Calculated properties

## RuCp2 adsorbed on GaAs(110), with one OH on each top Ga and one H on each top As, coverage 0.74 × 10¹⁴ cm⁻², molecular state
r2SCAN+rVV10 results
remark: the surface is metastable, as it has a lower form
adsorbate charge state from Bader charge analysis (net charge, electron gain negative): 0.03 e
VL shift upon adsorption: -0.26 eV

## P-4m2 Si3Ge with 7.5×10²⁰ Tl atoms/cm³ occupying 2.08% of the Si positions, ordered alloy, charge-neutral dopants repeated periodically, Si_2Ge_2-coordinated site, cell at the pristine-host r2SCAN lattice, site symmetry mm2 (C2v), spin-orbit omitted
TASK on r2SCAN geometries results
remark: the same calculation in HSE06 missed its lab check; another form is close in energy, and other methods may prefer it; the mass is rough, as the band is strongly mixed
hole conductivity effective mass: 0.335 m_e
unscreened free-carrier plasma energy: 1.76 eV

## HfF4 (100), ligand transfer F* + CCl4 → Cl* + CFCl3, which hands Cl to a top Hf atom (originally bonded to 6 F), simulation cell with a 1.52 nm² cross-section parallel to the surface
r2SCAN+rVV10 results
ΔZPE of activation from the adsorbed state: -0.01 eV
ZPE correction to the transition-state energy (vs. separated reactants): 0.02 eV
change in zero-point energy on adsorption, before reaction: 0.03 eV
reaction ZPE change, ΔZPE_rxn (separated products minus separated reactants): 0.02 eV

## amorphous In-Zn mixed oxide with a molar In-to-Zn ratio of 1:2, O atom (bonded to 2 In and 2 Zn; 3.40 Å from the defect) at interstitial H (charge -1; as a hydroxyl; nearest metals Zn at 2.5 Å, In at 2.8 Å, Zn at 2.9 Å, Zn at 3.1 Å and In at 3.1 Å)
DFT (r2SCAN) results
remark: such values missed their lab check; a learned potential made the glass; it may ionize in a larger cell; metals trap two of the electrons, and in HSE06 such forms are almost never as stable as charge +1
¹⁷O quadrupole coupling C_Q (eQV_zz/h): -4.05 MHz
quadrupolar asymmetry: 0.37

## elementary step Al(CH3)ClI* → Al(CH3)Cl* + I* on the Al/Cu-terminated θ-CuAl2(101) surface
rev-vdW-DF2 results
remark: this method puts whole depositions too far uphill
energy of reaction with all species adsorbed separately: -0.09 eV

## Ru at the Σ = 5 (310)[001] symmetric tilt grain boundary in bcc W, on W sites, solute coverage 3.15 atoms/nm²
DFT (r2SCAN) results
shortest Ru–W interatomic distance: 2.50 Å
net Bader charge of the Ru solute atom: -0.76 e
grain boundary expansion relative to the clean boundary, measured along the boundary normal: -0.06 Å

## zinc-blende SiGe [#216], B–O defect pair (B_Ge–O_i), an ordered alloy, charge -1, Cs symmetry, local vibrational mode: the 9th highest of 11, in a phonon gap
DFT (r2SCAN) results
squared amplitude of the normalised mass-weighted eigenvector on a Si atom 2.10 Å from the defect B, larger of 2 such values: 0.24
kinetic energy fraction of the mode localized on the smaller contributor of the 2 Si neighbors at 2.10 Å from the defect B: 0.24
fraction of the mode's kinetic energy localized on the defect's B atom: 0.12
modal KE fraction (nearby Ge, higher value of 2): 0.08
modal KE fraction (nearby Ge, lower value of 2): 0.08
fraction of the mode's kinetic energy on a Si atom 2.11 Å from the defect's B atom: 0.04

## hexagonal La2O3 [P-3m1], Ge on La's site next to Y on La's site, charge 0, spin 1/2, about Cs symmetry, nucleus: La with 7 O at 2.34 to 2.70 Å, 3.45 Å from the atom with the most spin, mean of 2 alike
r2SCAN on HSE06 geometries results
remark: this charge is never the stable one; the isotropic part lacks core polarization
isotropic HFCC for lanthanum-139: 17.0 MHz
¹³⁹La dipolar hyperfine term A_dip (A∥ = A_iso + 2A_dip): 0.77 MHz

## C_O + H near the interface of amorphous HfO2 on amorphous InGaZnO4, within non-crystalline InGaZnO4, 3.1 Å from interface no. 1
DFT (r2SCAN) results
remark: one site in one model; shallow levels aren't counted; the passivant doesn't stay bonded at the defect; includes a wider rearrangement of the stack; its depth differs with its charge
charge state stable throughout the band gap of amorphous InGaZnO4: 7 e

## silanol-terminated SiO2 (α-cristobalite, (101) face) with 4.9 single ≡Si–OH sites per nm², C atom (in C7H9O3Ru; bonded to H, O and 2 C; one of 2 alike) of the adsorbed product of the step O-Ru(EtCp)* + O3 → O-Ru(EtCpO3)* (earlier: Ru(EtCp)(dmpd) binds at O-H and loses dmpd as Hdmpd; dmpd = 2,4-dimethylpentadienyl), adsorbate coverage of 0.61 per nm²
r2SCAN+rVV10 results
remark: the product may have lower forms
bond length d(C-H): 1.09 Å
bond length d(C-O): 1.45 Å
shortest C-C bond distance: 1.51 Å
C-C bond length (max): 1.56 Å
Δz above the uppermost heavy atom of the adsorbate-free surface: 1.5 Å

## α-quartz GeO2 [P3121], Hf on Ge's site next to a vacancy of Ge, charge -1, spin 1/2, about C1 symmetry, nucleus: Ge with 4 O at 1.73 to 1.85 Å, 2.73 Å from the atom with the most spin
hybrid DFT (HSE06) results
⁷³Ge quadrupolar coupling constant: -30.6 MHz
η_EFG: 0.37
site spin magnetisation (Voronoi-cell integration): -0.002 electrons
PAW-sphere s spin population of the atom: -0.003 electrons
p-orbital spin population in the atom's PAW sphere: -0.004 electrons
d contribution to the site's PAW-sphere spin magnetisation: 0.002 electrons

## SiH2I/NiSi(111) (Ni/Si termination, acac precoverage 1.9 × 10¹⁴ cm⁻²), 1.54 nm² cell, acac: acetylacetonate
RPBE//rev-vdW-DF2 results
remark: the same calculation in rev-vdW-DF2 missed its lab check on clean surfaces
formation energy relative to SiH4(g), HI(g) and H2(g): -0.68 eV

## NH2/NH-terminated β-Si3N4(0001) (6.0 NH2/nm², 6.0 NH/nm²), etch step (*N)SiF3 + FNO(g) → *N(NO) + SiF4(g) (FNO breaking the last Si-N back bond; once the site has reacted with 2 HF), computational cell spanning 1.50 nm² in the surface plane
HSE06-D3(BJ)//r2SCAN+rVV10 results
remark: r2SCAN+rVV10 missed its lab check on barriers; a lower path may exist
E_a (from the adsorbed state): 0.60 eV
barrier height relative to the separated reactants: 0.22 eV
reverse barrier height (from an intermediate state): 1.87 eV

## a single Co adatom on Ta(110) with Ga in a quarter of its top layer
r2SCAN+rVV10 results
remark: the added element's arrangement is assumed
shortest adatom–Ga bond length at the global-minimum site: 2.36 Å
z_ad − z_top(clean) at the lowest-energy site: 1.29 Å
q_Bader at the most stable adsorption site: -0.60 e
adatom spin moment magnitude (Hirshfeld) at the preferred adsorption site: 1.58 μB

## H-covered Si(001)-(2×1) with unrebonded SB step edges, apart from the reacting sites, reaction SiCl3* + H* → SiCl2* + HCl(g) (elimination from an adsorbed fragment; the group's Cl leaves with the other site's H) at two neighbouring atoms of a step's edge (Si-SiCl3 and Si-H), cell cross-section 4.73 nm² parallel to the surface
HSE06-D3(BJ)//r2SCAN+rVV10 results
remark: not checked against measurements; a lower path may exist; the path's product lies well above the lowest
reverse activation energy from the adsorbed products: 0.63 eV

## polar o-HfO2 co-doped on the cation sublattice with Mg (6.25%) and Nb (12.5%), fully relaxed, one Hf26Nb4Mg2O64 special quasirandom structure (SQS), single-domain, x_1 along the long axis and x_3 along P, with P referenced to fluorite
DFT-PBEsol results
remark: not checked against measurements
stiffness matrix element C11: 349 GPa
stiffness matrix element C22: 375 GPa
stiffness matrix element C33: 371 GPa
stiffness matrix element C23: 122 GPa
stiffness matrix element C13: 100 GPa
stiffness matrix element C12: 133 GPa